SiO2 on diamond(111), C atom (bonded to 1 H at 1.08 Å and 3 C at 1.52 to 1.53 Å; 0.8 Å into the diamond from the interface) in a stack
functional: r2SCAN ΔSCF on HSE06 geometries
remark: atoms' shifts narrowly missed their lab check; one small model of the interface
core-level C 1s binding-energy shift (relative to the mean line inside the diamond): -0.55 eV

hydroxylated α-Al2O3(0001), with 15.3 bridging OH per nm², C atom (bonded to 3 H and C; one of 2 alike) of intact adsorbed AlMe2(OiPr), coverage 0.73 per nm²
functional: HSE06 ΔSCF on r2SCAN+rVV10 geometries
remark: not checked against measurements
core-level C 1s binding-energy shift (relative to C bonded to 3 H and C in gaseous AlMe2(OiPr)): -1.37 eV

α-cristobalite SiO2(101) surface with 4.9 single silanol groups per nm², C atom (in C4H12NO3Si; bonded to 3 H and Si) of the adsorbed product of the step O-SiMe2(NMe2)* + O3 → O-SiMe(NMe2)(CH2-OOOH)* (earlier: SiMe2(NMe2)2 binds at O-H and loses NMe2 as HNMe2), surface coverage 0.61 nm⁻²
functional: HSE06 ΔSCF on r2SCAN+rVV10 geometries
remark: not checked against measurements; the product may have lower forms
core-level C 1s binding-energy shift (relative to C bonded to 3 H and Si in gaseous SiMe2(NMe2)2): 0.57 eV

clean Mo(110) surface, C atom (in C4F4; bonded to C and F, and to 3 Mo of the surface) of reacted hexafluorobutadiene (split into C4F4 (on Mo) and 2 × F (on Mo)), surface coverage 0.89 nm⁻²
functional: RPBE ΔSCF on r2SCAN+rVV10 geometries
remark: not checked against measurements; other products may be lower
core-level C 1s binding-energy shift (relative to C bonded to 2 F and C in gaseous C4F6, after adding the adsorbate-free surface's work function): -5.99 eV

bare Cu(111), C atom (bonded to 3 H and C) of intact adsorbed MeCHO, coverage 1.14 per nm²
functional: r2SCAN ΔSCF on r2SCAN+rVV10 geometries
remark: not checked against measurements; the hole is probably overscreened in this small cell; a charge-transfer final state, so the main line may lie higher
core-level C 1s binding-energy shift (relative to C bonded to 3 H and C in gaseous MeCHO, after adding the adsorbate-free surface's work function): -0.59 eV
final-state (screening) part of the C 1s shift (relative to C bonded to 3 H and C in gaseous MeCHO, after adding the adsorbate-free surface's work function): -2.01 eV

clean (100) surface of silicon with p(2×2) ordering of buckled dimers, C atom (in C4H10N; bonded to 2 H, N and C; one of 2 alike) of reacted SiH3(NEt2) (split into SiH3 (on Si) and C4H10N (on Si)), surface coverage 0.85 nm⁻²
functional: HSE06 ΔSCF on r2SCAN+rVV10 geometries
remark: not checked against measurements; other products may be lower
core-level C 1s binding-energy shift (relative to C bonded to 2 H, N and C in gaseous SiH3(NEt2)): -0.84 eV

clean Rh(111) surface, C atom (bonded to 3 H and N; one of 3 alike) of intact adsorbed NMe3, surface coverage 1.01 nm⁻²
functional: PBEsol ΔSCF on r2SCAN+rVV10 geometries
remark: not checked against measurements
core-level C 1s binding-energy shift (relative to C bonded to 3 H and N in gaseous NMe3, after adding the adsorbate-free surface's work function): -0.66 eV

model 4 of the polar SiO2/4H-SiC interfaces, C atom (bonded to 1 C at 1.60 Å and 3 Si at 1.88 to 1.92 Å; 1.2 Å from the defect's centre; 1.3 Å into the 4H-SiC from the interface at the Si face (0001) of 4H-SiC) at a regular C-C bond with added H (charge -1; 0.5 Å into the 4H-SiC from the interface at the Si face (0001) of 4H-SiC) in a stack
functional: HSE06 ΔSCF
remark: atoms' shifts narrowly missed their lab check; one small model of the interface; the named bond stays whole, and another breaks
core-level C 1s binding-energy shift (relative to the same atom without the defect): -0.69 eV

clean Co(0001) surface, C atom (bonded to 2 F and C, and to Co of the surface; one of 2 alike) of intact adsorbed hexafluorobutadiene, surface coverage 1.19 nm⁻²
functional: r2SCAN ΔSCF on r2SCAN+rVV10 geometries
remark: not checked against measurements
core-level C 1s binding-energy shift (relative to C bonded to 2 F and C in gaseous C4F6, after adding the adsorbate-free surface's work function): -3.41 eV
initial-state part of the C 1s shift (relative to C bonded to 2 F and C in gaseous C4F6, after adding the adsorbate-free surface's work function): -0.15 eV
final-state (screening) part of the C 1s shift (relative to C bonded to 2 F and C in gaseous C4F6, after adding the adsorbate-free surface's work function): -3.26 eV

4H-silicon carbide (space group #186), Si on the C site next to a F interstitial (Si(C)–F(i)), 4H polytype, charge -1, on the C site with 4 Si at 1.88 to 1.90 Å, atom: C with 4 Si at 1.84 to 1.93 Å and 1 F at 2.29 Å, 2.3 Å from the defect
functional: r2SCAN ΔSCF
remark: such values missed their lab check
core-level C 1s binding-energy shift (relative to the same site in the perfect crystal): -0.81 eV
core-level C 1s binding-energy shift (relative to the mean over C's sites in the perfect crystal): -0.78 eV
initial-state part of the C 1s shift (relative to the same site in the perfect crystal): -0.82 eV
final-state (screening) part of the C 1s shift (relative to the same site in the perfect crystal): 0.01 eV

clean Ir(111) surface, C atom (in C14H17Ru; bonded to 3 C, and to Ir of the surface) of reacted Ru(EtCp)2 (split into C14H17Ru (on Ir) and H (on Ir)), surface coverage 0.98 nm⁻²
functional: PBEsol ΔSCF on r2SCAN+rVV10 geometries
remark: not checked against measurements; other products may be lower
core-level C 1s binding-energy shift (relative to C bonded to 3 C and Ru in gaseous Ru(EtCp)2, after adding the adsorbate-free surface's work function): 0.02 eV

clean Ru(0001) surface, C atom (bonded to 3 H and Pt, and to Ru of the surface; one of 2 alike) of intact adsorbed Pt(MeCp)Me3, surface coverage 0.99 nm⁻²
functional: r2SCAN ΔSCF on r2SCAN+rVV10 geometries
remark: not checked against measurements; partly dissociated, with a bond stretched by over 18%; at best metastable, as a reacted form is lower
core-level C 1s binding-energy shift (relative to C bonded to 3 H and Pt in gaseous Pt(MeCp)Me3, after adding the adsorbate-free surface's work function): -0.50 eV
initial-state part of the C 1s shift (relative to C bonded to 3 H and Pt in gaseous Pt(MeCp)Me3, after adding the adsorbate-free surface's work function): 2.19 eV
final-state (screening) part of the C 1s shift (relative to C bonded to 3 H and Pt in gaseous Pt(MeCp)Me3, after adding the adsorbate-free surface's work function): -2.69 eV

bare C54-TiSi2(001), C atom (bonded to H, C and N, and to Si of the surface) of intact adsorbed pyridine, coverage 0.64 per nm²
functional: r2SCAN ΔSCF on r2SCAN+rVV10 geometries
remark: not checked against measurements; the thin slab distorts; the surface is metastable, as it has a lower form
core-level C 1s binding-energy shift (relative to C bonded to H, N and C in gaseous pyridine, after adding the adsorbate-free surface's work function): -2.61 eV
initial-state part of the C 1s shift (relative to C bonded to H, N and C in gaseous pyridine, after adding the adsorbate-free surface's work function): 0.20 eV
final-state (screening) part of the C 1s shift (relative to C bonded to H, N and C in gaseous pyridine, after adding the adsorbate-free surface's work function): -2.81 eV

surface-hydroxylated m-HfO2(-111) (2.3 OH_t and 2.3 OH_br per nm²), C atom (bonded to H and 2 C, and to Hf of the surface) of intact adsorbed MgCp2, surface coverage 0.76 nm⁻²
functional: HSE06 ΔSCF on r2SCAN+rVV10 geometries
remark: not checked against measurements; partly dissociated, with a bond stretched by over 18%
core-level C 1s binding-energy shift (relative to C bonded to H, 2 C and Mg in gaseous MgCp2): -1.52 eV

amorphous InGaZnO4 with 6.9 OH groups/nm², C atom (in C2H6Al; bonded to 3 H and Al; one of 2 alike) of the adsorbed product of the step O-H* + AlMe3 → O-AlMe2* + CH4, surface coverage 0.86 nm⁻²
functional: HSE06 ΔSCF on r2SCAN+rVV10 geometries
remark: not checked against measurements; one small patch, and a learned potential made the glass; the surface is metastable, as it has a lower form; the product may have lower forms
core-level C 1s binding-energy shift (relative to C bonded to 3 H and Al in gaseous AlMe3): -1.63 eV

clean AlN(10-10) surface, C atom (bonded to 2 H and C, and to N of the surface) of intact adsorbed C2H4, surface coverage 1.08 nm⁻²
functional: PBEsol ΔSCF on r2SCAN+rVV10 geometries
remark: not checked against measurements
core-level C 1s binding-energy shift (relative to C bonded to 2 H and C in gaseous C2H4): -0.81 eV

clean RuAl(110) surface, C atom (bonded to H, 2 C and Ni; one of 2 alike) of intact adsorbed NiCp2, surface coverage 1.00 nm⁻²
functional: RPBE ΔSCF on r2SCAN+rVV10 geometries
remark: not checked against measurements; partly dissociated, with a bond stretched by over 18%
core-level C 1s binding-energy shift (relative to C bonded to 4 H in gaseous CH4, after adding the adsorbate-free surface's work function): -2.32 eV

hydroxylated monoclinic ZrO2(-111), with 4.5 bridging OH per nm², C atom (in C3H7Cl2Si; bonded to 2 H and 2 C) of reacted Si(nPr)Cl3 (split into C3H7Cl2Si (on O and Zr) and Cl (on Zr)), coverage 0.75 per nm²
functional: PBEsol ΔSCF on r2SCAN+rVV10 geometries
remark: not checked against measurements; other products may be lower
core-level C 1s binding-energy shift (relative to C bonded to 2 H and 2 C in gaseous Si(nPr)Cl3): -1.85 eV

H-terminated Si0.5Ge0.5(100)-(2×1) (one H per dimer atom), C atom (in C4H12HfO4; bonded to 3 H and O; C-O 1.46 Å) of reacted Hf(OMe)4 (inserted into a surface Ge-Si bond), surface coverage 0.82 nm⁻²
functional: PBEsol ΔSCF on r2SCAN+rVV10 geometries
remark: not checked against measurements; one random arrangement of the alloy; other products may be lower; less sure, as electrons probably drifted into a level that the hole pulls down
core-level C 1s binding-energy shift (relative to C bonded to 3 H and O in gaseous Hf(OMe)4): -0.56 eV

hydroxylated anatase TiO2(001), with 4.7 terminal OH per nm², C atom (bonded to 3 H and Si; one of 3 alike) of intact adsorbed SiMe3(NMe2), coverage 0.78 per nm²
functional: PBEsol ΔSCF on r2SCAN+rVV10 geometries
remark: not checked against measurements; the real surface's full reconstruction is left out; at best metastable, as a reacted form is lower
core-level C 1s binding-energy shift (relative to C bonded to 3 H and Si in gaseous SiMe3(NMe2)): -0.47 eV

clean NiAl(110) surface, C atom (bonded to H, C and S, and to Al of the surface; one of 2 alike) of intact adsorbed thiophene, surface coverage 1.08 nm⁻²
functional: r2SCAN ΔSCF on r2SCAN+rVV10 geometries
remark: not checked against measurements
core-level C 1s binding-energy shift (relative to C bonded to H, C and S in gaseous thiophene, after adding the adsorbate-free surface's work function): -2.04 eV
initial-state part of the C 1s shift (relative to C bonded to H, C and S in gaseous thiophene, after adding the adsorbate-free surface's work function): 0.72 eV
final-state (screening) part of the C 1s shift (relative to C bonded to H, C and S in gaseous thiophene, after adding the adsorbate-free surface's work function): -2.76 eV

β-Si3N4(0001) surface with 6.0 NH2 and 6.0 NH groups per nm², C atom (in CH5GaN; bonded to 3 H and Ga) of the adsorbed product of the step N-GaMe2* + NH3 → N-GaMe(NH2)* + CH4 (earlier: GaMe3 binds at N-H and loses Me as CH4), surface coverage 0.67 nm⁻²
functional: PBEsol ΔSCF on r2SCAN+rVV10 geometries
remark: not checked against measurements; the product may have lower forms
core-level C 1s binding-energy shift (relative to C bonded to 3 H and Ga in gaseous GaMe3): -1.71 eV